Computed values

We ran PW91 on ordered Hf0.5Ti0.5Si(100) surface in Pmn2_1 (5.5 Å film) and found that its WF is 3.97 eV.

When V3MoO8 in Immm is calculated with LAK (remark: doubtful: it includes the strain energy of another functional's geometry), the formation energy per atom is -2.59 eV atom⁻¹.

We ran DFT (PBE) on a Vac_Sr[0] center (site 1 of 3) in Sr5CdO6 in Pmmm (24-atom cell, from the pure elements) (remark: doubtful: it includes the strain energy of another functional's geometry) and found that its defect formation enthalpy ΔHf is 8.02 eV.

We ran WC on CoFe in R-3m and found that its total magnetic moment per atom is 1.88 μ_B/atom. In experiments on CoFe (CuZn type, Pm-3m), the saturation moment per atom is 2.35 μB (0 K, ordered state).

When a C_N center (next to 6 Al) in Sc4Al3N7 in Immm (7.14% C) is calculated with DFT (PBEsol), the a-axis lattice constant is 3.039 Å, the unit-cell edge length b is 4.386 Å, the c-axis lattice parameter is 21.25 Å, the ⟨dNN⟩ (dopant site, 6-fold coordination) is 2.130 Å and the volume change per atom is 1.064 %.

We ran B3LYP on AlTlS2 in P6_3/mmc and found that its computed largest Eg near the Fermi energy is 1.124 eV and its computed E_gap (HOMO-LUMO) is 1.124 eV.

We ran PW91 on WC-type niobium mononitride(11-20) surface (4.4 Å film) and found that its DOS near EF (about ±0.2 eV) is 0.844 states/eV per atom.

We ran revTPSS on alpha-lead difluoride(010) surface in Pnma (7.7 Å film) (remark: doubtful: it includes the strain energy of another functional's geometry) and found that its E_surf is 0.23 J/m2.

We ran PBE+D3(BJ) on ordered In0.5Ga0.5N(11-20) surface in P3m1 (5.0 Å film) and found that its CBM depth below vacuum is 4.63 eV.

We ran revPBE on Ag2CuSn in Pmm2 and found that its DOS near EF (about ±0.4 eV) is 0.274 states/eV per atom.

We ran DFT (PBEsol) on a Vac_F[0] center in rhombohedral aluminum trifluoride (32-atom cell) and found that its computed largest Eg near the Fermi energy is 4.992 eV and its computed E_gap (HOMO-LUMO) is 1.265 eV. In experiments on undoped AlF3 (R-3c), the band gap is 11.0 eV (approximate value).

When the (100) surface of W2Mo3 in C2/m (19.2 Å film) is calculated with DFT (PBEsol), the WF is 4.17 eV.